Calculated properties

- La$_5$NiAu$_2$ in Pbam: r2SCAN+rVV10 bulk modulus B 52 GPa